In in place of one Si atom in the top plane of the Si/Ti-terminated Ti5Si3(0001) surface, In relaxes off the site; BEEF-vdW on rescaled rev-vdW-DF2 geometries (remark: the same calculation in rev-vdW-DF2 missed its lab check on pure metals); E_subst for In replacing Si, with μ(In) = E(InH3, gas) − (3/2)E(H2, gas) and μ(Si) = E(solid Si) per atom -0.91 eV
F-terminated m-HfO2(-111) (18.3 F nm⁻²), N atom (bonded to 2 C and Hf; one of 3 alike) of intact adsorbed Hf(NEtMe)4, surface coverage 0.76 nm⁻²; PBEsol ΔSCF on r2SCAN+rVV10 geometries (remark: its lab check passed, but had no case like this; the surface is metastable, as it has a lower form; a bond of the surface opens); N 1s binding energy (referenced to the vacuum level of the adsorbate-free surface, calibrated to one measured line) 403.84 eV
interstitial O near the interfaces of Hf0.5Zr0.5O2 over SiO2 on Si(001), 0.7 Å into the amorphous SiO2 from interface 2, the first interface of SiO2 with Hf0.5Zr0.5O2, bonded to 1 Hf + 2 Zr at charge 0, bonded to 1 Hf + 2 Si at charge -2; HSE06 (remark: one site in one model; its depth differs with its charge); net spin moment of the cell at charge -2 0.00 μ_B; closest-neighbor bond length of the O atom, to Si, charge state -2 1.690 angstrom; IAO atomic charge of O for the defect in charge state -2 -0.89 e
dissociation of adsorbed Si3H8 into SiH3SiH2SiH2* and H* on Si-terminated MoSi2(112) (tetragonal phase) bearing 1.8 C6H6 per nm², supercell area of 1.65 nm²; harmonic transition-state theory on optB88-vdW//rev-vdW-DF2 (remark: the same calculation in rev-vdW-DF2 missed its lab check on clean surfaces' barriers); log10 of the forward rate coefficient in s⁻¹ at 200 °C 3.4; log10 of the forward rate coefficient in s⁻¹ at 300 °C 4.8; log10 of the forward rate coefficient in s⁻¹ at 400 °C 5.8
the reaction Ru(cod)(CO)3* → Ru(cod)(CO)2* + CO* on Ru(0001) precovered with 7.5 NH per nm², 1.59 nm² cell, cod: 1,5-cyclooctadiene; harmonic transition-state theory on RPBE//rev-vdW-DF2 (remark: it may split as it lands; the layer has a lower arrangement that the search missed; may be too fast, as any rise to the separated fragments isn't counted; the reactant is unbound in this method, so this means little); log10 of the forward rate coefficient in s⁻¹ at 200 °C 12.7; log10 of the forward rate coefficient in s⁻¹ at 300 °C 12.8; log10 of the forward rate coefficient in s⁻¹ at 400 °C 12.8
amorphous indium gallium zinc oxide with an atomic ratio of In:Ga:Zn = 2:1:1, Ga atom (bonded to 4 O; 3.64 Å from the defect) at interstitial H (charge +1; as a hydroxyl; nearest metals Ga at 2.3 Å, In at 2.6 Å, In at 2.8 Å, Ga at 3.1 Å and In at 3.2 Å); r2SCAN (remark: such values missed their lab check; a learned potential made the glass; includes a lasting rearrangement of the glass); nuclear quadrupole coupling constant C_Q of ⁷¹Ga 15.5 MHz; electric field gradient asymmetry parameter 0.34
ZrN(100)-supported Mg_6 cluster (bare support), adsorbed without reacting with the surface; PBEsol (remark: the same calculation in r2SCAN+rVV10 missed its lab check; a larger cell may hold a lower, longer shape); E_upright/heaped − E_flat 1.20 eV
the aqueous cleavage of the Si-O bond of Si(CH3)(OH)2-OSiH3 (a cluster model of a low-k organosilicate) by HF, 1 further explicit water, etchant at 1 mol/L, associative path; ωB97M-V/C-PCM//B3LYP-D4 (remark: this method missed its lab check); ΔGRC relative to isolated reactants (T = 25 °C) 22.0 kJ mol⁻¹; ΔG‡(TS1) relative to separated reactants (Si–F formation + 2 H transfers, 25 °C) 92.9 kJ mol⁻¹; free energy ΔG of the reaction intermediate referenced to infinitely separated reactants (adduct, 25 °C) 61.5 kJ mol⁻¹; Gibbs free energy of TS2 (Si–O bond cleavage with 2 H transfers) relative to the separated reactants at 25 °C 83.7 kJ mol⁻¹; ΔG of the product complex vs. separated reactants (25 °C) 7.0 kJ mol⁻¹
breaking of the gallium-oxygen (Ga-O) bond of the Ga2O3 model cluster Ga(OH)2(H2O)-OGa(OH)2(H2O) by ethanedioic acid in water, 3 extra explicit H2O, [etchant] = 1 M, incoming ligand coordinates to the metal first; PBE0-D3(BJ)/SMD//B3LYP-D4 (remark: this method missed its lab check; no saddle was found, so a constrained structure stands in for it; includes the metal's uptake of water; the metal may hold too few waters; forms with a further bridge, which can be much lower, were left out); relative free energy of TS2 at 25 °C (Ga-O bond formation, separated reactants taken as zero) -29.3 kJ mol⁻¹
a single H adatom on monolayer MoTe2; HSE06//r2SCAN+rVV10 (remark: the same calculation in r2SCAN+rVV10 missed its lab check on barriers; the program warned about an electronic state); activation energy for adatom hopping along the easiest direction 0.951 eV
aqueous [FeCl3(OH)(H2O)]⁻, trigonal bipyramidal, sextet; B3LYP-D4/C-PCM with no outer waters; highest harmonic vibrational frequency 3819 cm^-1
carbon (space group #227), complex formed by substitutional Al and a lattice vacancy (AlC–VC), charge 0, spin 1/2, about Cs symmetry, nucleus: C with 4 C at 1.53 to 1.54 Å, 5.17 Å from the atom with the most spin, mean of 2 alike; HSE06; carbon-13 contact hyperfine coupling 11.8 MHz; b(¹³C) (where A∥ = a + 2b) 2.92 MHz; N↑ − N↓ in the atom's Voronoi cell 0.020 electrons; s-orbital spin population in the atom's PAW sphere 0.002 electrons; net p-electron spin within the atom's projector augmented-wave sphere 0.014 electrons
amorphous indium gallium zinc oxide with an atomic ratio of In:Ga:Zn = 4:1:1, Ga atom (bonded to 4 O; 3.86 Å from the defect) at an O vacancy holding one H (charge +1; as H on metal; the missing O was bonded to 3 In; nearest metals In at 2.1 Å, In at 2.2 Å, In at 2.9 Å, In at 3.7 Å and In at 3.7 Å); r2SCAN (remark: not checked against measurements; a learned potential made the glass; without the cell's charged background, about 0.2 eV higher per unit of positive charge; with the core hole its sign may differ); initial-state Ga 1s binding energy relative to the average for gallium in the defect-free film 0.23 eV; initial-state gallium 1s core-electron binding energy minus that of the same atom without the defect 0.11 eV
H2O on (CH3)3CN/Mo(110) at a precoverage of 2.9 (CH3)3CN/nm², supercell area of 1.75 nm²; r2SCAN+rVV10//rev-vdW-DF2 (remark: the same calculation in rev-vdW-DF2 missed its lab check on clean surfaces); Ead (negative = bound) -0.57 eV
silicon (space group #227), ordered alloy with N substituting for 1 of 16 Si atoms, cell formula Si15N, SG R3m, charge 0, shear plane (111), shear direction [11-2], other σij = 0; r2SCAN (remark: the structure may change to another form before the highest stress; the cell distorts with no load, and only one orientation of that was followed); elastic strain energy per atom at a shear strain of 37.6% 185.1 meV per atom
reaction Ir(CH2CHCHCH2)(Cp)* → Ir(CH2CHCHCH2)* + (Cp)* on Ir(111) precovered with 7.4 O per nm², supercell area of 1.61 nm²; RPBE//rev-vdW-DF2 (remark: any barrier to entering the layer is left out; DFT didn't follow the whole path); TS energy vs. gas-phase reactant 1.93 eV
N vacancy close to the Al0.25Ga0.75N(0001)/Al2O3 interface, in Al0.25Ga0.75N, 1.5 Å from interface 1 on its Ga face (0001) facing Al2O3, bonded to 1 Al and 3 Ga; HSE06 (remark: one site in one model; a metastable level; the defect moves or rebonds away from this site; a lower state of another sort isn't counted; not converged with the cell's size; this method missed its lab check); (+3/+2) charge transition level above the VBM of Al0.25Ga0.75N 1.67 eV; (+3/+2) charge transition level below the CBM of Al0.25Ga0.75N 2.05 eV; (+3/+2) charge transition level above the VBM of amorphous Al2O3 1.89 eV; energy from the +3/+2 transition level up to the amorphous Al2O3 CBM 3.55 eV
Al diffusion along the coincidence interface of Cu(111) with W(110), 10:8 lattice match, 5.3° rotation, strains of -0.3% and -2.3% in W; PBEsol (remark: the same calculation in r2SCAN missed its lab check; an idealized interface); solute segregation energy from the preferred site in bulk copper (negative for binding) -0.13 eV
W at the Σ17 (410)[001] symmetric tilt grain boundary in fcc Cu, one solute atom per 0.79 nm²; r2SCAN (remark: only its sign was checked against measurements); ΔW_sep per solute atom (Rice-Wang), as-cleaved solute site, negative for embrittlement 1.52 eV; change in the Griffith work of interfacial separation due to the solute (solute left at the site where cleavage finds it) 0.31 J/m^2
Si-substituted GaAlAs2 (P-4m2, 3.12% of Al atoms replaced, dopant density 3.4×10²⁰ cm⁻³), ordered alloy, periodically repeated neutral dopants, lattice constants fixed at the undoped r2SCAN values, no SOC; r2SCAN (remark: the same calculation in HSE06 missed its lab check); calculated shift in band-gap energy when the undoped host is given as many electrons, balanced by a uniform positive background charge -0.002 eV
wurtzite beryllium oxide, Be vacancy (VBe), μ_tot(q = -1) = 1 μB, μ_tot(q = -2) = 0 μB; HSE06 (remark: such values missed their lab check); structural relaxation energy of the q = -1 state from the atomic positions of the q = -2 state 0.92 eV; Huang–Rhys S of the final charge state -1 after a vertical transition at the geometry of charge state -2 8.9; effective harmonic phonon energy of the q = -1 potential energy curve in the -1/-2 configuration coordinate diagram 90 meV; structural relaxation energy of the q = -2 state from the atomic positions of the q = -1 state 1.31 eV; Huang–Rhys S of the final charge state -2 after a vertical transition at the geometry of charge state -1 11; effective harmonic phonon energy of the q = -2 potential energy curve in the -1/-2 configuration coordinate diagram 108 meV
Zn3MgSe4 (space group #215), C dopant on a Zn site (CZn), chemically ordered alloy; DD-RSH-CAM (remark: a further charge may be stable); maximum stable charge state, q_max 2 e; lowest stable net charge -3 e
quartz (silica) (space group #154), Cd dopant on a Si site (CdSi), charge +1, spin 3/2, about C1 symmetry, nucleus: O with 2 Si at 1.61 to 1.63 Å, 5.04 Å from the atom with the most spin; PBEsol on HSE06 geometries (remark: a lower, rearranged state exists); a_iso(¹⁷O) -1.22 MHz; ¹⁷O anisotropic HFCC A_aniso (A∥ = A_iso + 2A_aniso) -7.23 MHz; ¹⁷O NQCC -4.57 MHz; N↑ − N↓ in the atom's Voronoi cell 0.129 electrons
interstitial O in amorphous InGaZnO4 of low density (5.53 g/cm³), at a site where it rests at charge 0 as a peroxide ion, with O bonded to Zn at 2.06 Å, Ga at 2.28 Å, In at 2.38 Å, and O bonded to Zn at 2.01 Å, In at 2.19 Å; r2SCAN (remark: a learned potential made the glass; not checked against measurements, and a related check on crystals missed; the RPA puts such levels lower in energy; one site in one model); (2−/0) thermodynamic transition level below the conduction band edge 0.71 eV